Calculated properties

[hybrid DFT (HSE06)] α-Al2O3 in R-3c, no. 167, Mg_Al-C_O pair, charge -1, spin 1, about C1 symmetry, nucleus: O with 4 Al at 1.85 to 2.00 Å, 2.66 Å from the atom with the most spin: ¹⁷O A-tensor eigenvalue of smallest magnitude = -6.35 MHz, ¹⁷O principal hyperfine coupling constant (middle by magnitude) = -6.56 MHz, principal component of A(¹⁷O) with the largest absolute value = -17.3 MHz, core-polarisation term of the isotropic ¹⁷O HFCC = 2.67 MHz
[HSE06 (partly with r²SCAN force constants) + T-matrix] 3C-SiC in F-43m, Pt on C's site, neutral (remark: not checked against measurements; from a small supercell, whose images affect the defect strongly): ν_res, lowest resonant scattering frequency of phonons, sharp or broad, from phase shifts = 3.2 THz
[DFT (r2SCAN)] amorphous In-Ga-Zn oxide (In:Ga:Zn = 2:1:1), O atom (bonded to 4 In; 2.86 Å from the defect) at an O vacancy holding two H (charge 0; as two H on metals; the missing O was bonded to 1 In, 2 Ga and 1 Zn; nearest metals Ga at 1.7 Å, Zn at 1.8 Å, In at 2.2 Å, Ga at 3.1 Å and In at 3.7 Å) (remark: not checked against measurements; a learned potential made the glass; with the core hole its sign may differ): initial-state oxygen 1s core-electron binding energy minus its mean value in the film without defects = -0.11 eV, initial-state contribution to the O 1s binding energy shift, referenced to the same atom with no defect present = -0.10 eV
[DFT (r2SCAN)] zircon-type HfSiO4, P_Si-F_O pair, charge -4, C1 symmetry, local vibrational mode: the highest of 3, mainly a stretch of O-P, in a phonon gap: modal KE fraction (O neighbour, 1.67 Å from defect P) = 0.35, mode kinetic energy fraction on the defect P = 0.28, modal KE fraction (nearby O, maximum of 3 values) = 0.16, kinetic energy fraction of the mode localized on a Si neighbor at 2.13 Å from the defect P = 0.05, mode kinetic energy fraction on the 2nd-largest contributor of 3 nearby O atoms = 0.04, modal KE fraction (nearby O, 3rd highest value of 3) = 0.02